{"compound": "gaseous SiF2(OH)⁻", "system": "singlet, anion of: difluoro(hydroxo)silicon", "method": "ωB97X-D3(BJ)", "central atom–ligand distance d(Si–F) [angstrom]": 1.692, "Si–O separation [angstrom]": 1.718, "angle subtended at Si by two F atoms [°]": 95, "angle F-Si-O [°]": 98}
{"compound": "first intermediate in the aqueous cleavage of the Si-F bond of Si(OSiH3)2(OH)-F (a cluster model of fluorinated SiO2) by water (helped by HF)", "system": "3 further explicit waters, etchant at 1 mol/L, associative path; at this point: adduct", "method": "B3LYP-D4/C-PCM", "Si–F(leaving group) distance [angstrom]": 1.715}
{"compound": "intermediate in the aqueous cleavage of the Si-F bond of Si(SiH3)3-F (a cluster model of silicon after a halogen's etch) by OH⁻", "system": "3 further explicit waters, etchant at 1 mol/L, associative path; at this point: adduct", "method": "B3LYP-D4/C-PCM", "Si–F(leaving group) distance [angstrom]": 1.844, "silicon–oxygen distance in the new bond [angstrom]": 1.866, "angle of the new bond relative to the bond to the leaving group [°]": 177}
{"compound": "gas-phase silylation TS for ZrF₄ + Si₂H₆ → Zr(SiH₃)F₃ + SiH₃F", "system": "singlet path", "method": "ωB97X-D3(BJ)", "r(Si–F) for the bond being formed [angstrom]": 1.73, "Mayer bond order between the bond-forming Si and F atoms": 0.74}
{"compound": "second transition state in the aqueous cleavage of the Si-F bond of Si(OSiH3)3-F (a cluster model of fluorinated SiO2) by water (helped by H3PO4)", "system": "3 further explicit waters, etchant at 1 mol/L, associative path; at this point: H transfer", "method": "B3LYP-D4/C-PCM", "Si–F(leaving group) distance [angstrom]": 1.713, "imaginary frequency magnitude [cm-1]": 597}
{"compound": "post-reaction complex of the ligand exchange MoF₅ + SiH₂Cl₂ → MoClF₄ + SiH₂ClF in the gas phase", "system": "doublet", "method": "ωB97X-D3(BJ)", "Si–F distance (bond formed in the reaction) [angstrom]": 1.65, "Mayer bond order (MBO) of the Si–F bond created during the reaction": 0.85}
{"compound": "gaseous SiF3(StBu)⁺", "system": "doublet, cation of: (tert-butanethiolato)trifluorosilane", "method": "ωB97X-D3(BJ)", "central atom–ligand distance d(Si–F) [angstrom]": 1.558, "Si–S separation [angstrom]": 2.204, "angle subtended at Si by two F atoms [°]": 113, "smallest angle between Si–F and Si–S bonds at the same Si atom [°]": 104, "largest F–Si–S bond angle [°]": 107}
{"compound": "gaseous SiF2", "method": "PBE0-D3(BJ)", "r(Si-F) between the central atom and the ligand [angstrom]": 1.602, "IAO charge on the central Si [e]": 1.09, "QTAIM charge on the central Si [e]": 1.74}
{"compound": "gaseous SiF4", "method": "PBE0-D3(BJ)", "d_Si-F [angstrom]": 1.56}
{"compound": "gas-phase reaction MoOF4 + SiF(OSiH3)3 → Mo(OSi(OSiH3)3)F5", "system": "second reactant: a molecular model of a fluoride; surface modeled: silica", "method": "ωB97X-D3(BJ)", "internuclear distance R(Si-F) of the ruptured bond in the reaction product [angstrom]": 3.50, "Mayer bond index for the cleaved Si-F bond in the product": 0.00, "length of the new molybdenum–fluorine bond in the reaction product [angstrom]": 1.84, "Mayer bond order of the new Mo-F bond in the product": 0.92, "length of the new silicon–oxygen bond in the reaction product [angstrom]": 1.68, "Mayer bond order of the new Si-O bond in the product": 0.89}
{"compound": "gaseous SiF2(OEt)", "system": "name: ethoxodifluorosilicon", "method": "ωB97X-D3(BJ)", "central atom–ligand distance d(Si–F) [angstrom]": 1.593, "Si–O separation [angstrom]": 1.622, "angle subtended at Si by two F atoms [°]": 107, "smallest angle between Si–F and Si–O bonds at the same Si atom [°]": 107, "largest F–Si–O bond angle [°]": 110}
{"compound": "gaseous SiF(NMe2)⁺", "system": "doublet, cation of: (dimethylamido)fluorosilicon", "method": "ωB97X-D3(BJ)", "Si–F separation [angstrom]": 1.560, "Si–N separation [angstrom]": 1.635, "angle F-Si-N [°]": 120}